Computed values

| Compound | System | Method | Remark | Longitudinal bulk acoustic wave velocity along the c axis, open circuit [km/s] |
|---|---|---|---|---|
| wurtzite AlN with La on 8.33% of the cation sites | (0001) film at +1% biaxial strain, one quasi-random Al44La4N48 cell | GGA-PBEsol | not checked against measurements | 9.29 |
| wurtzite GaN with Zn on 16.7% of the cation sites and Ti on 16.7% of the cation sites | stress-free, one quasi-random Ga32Zn8Ti8N48 cell | r2SCAN+rVV10 | not checked against measurements | 7.59 |
| wurtzite-structure GaN containing 8.33 at.% magnesium and 8.33 at.% silicon relative to total cations | (0001) thin film under -2% biaxial strain, one quasirandom Ga<sub>40</sub>Mg<sub>4</sub>Si<sub>4</sub>N<sub>48</sub> supercell | r2SCAN+rVV10 | not checked against measurements | 8.57 |
| Lu-doped wurtzite Al<sub>0.67</sub>Sc<sub>0.33</sub>N with Lu on 8.33% of cation sites | unstressed, disorder represented by a single Al<sub>28</sub>Sc<sub>16</sub>Lu<sub>4</sub>N<sub>48</sub> quasirandom cell | LDA | - | 7.49 |
| wurtzite AlN with B on 8.33% of the cation sites | (0001) film at -2% biaxial strain, one quasi-random Al44B4N48 cell | r2SCAN+rVV10 | not checked against measurements | 11.61 |
| wurtzite AlN with Mg on 4.17% of the cation sites and O on 4.17% of the anion sites | stress-free, one quasi-random Al46Mg2N46O2 cell | r2SCAN+rVV10 | - | 10.99 |
| wurtzite GaN with Ge on 18.8% of the cation sites and compensating vacancies on 6.25% of the cation sites | stress-free, one quasi-random Ga36Ge9N48 cell | LDA | not checked against measurements | 7.76 |
| wurtzite Al0.75Sc0.25N with Mg on 4.17% of the cation sites and Si on 4.17% of the cation sites | stress-free, one quasi-random Al32Sc12Si2Mg2N48 cell | LDA | - | 9.04 |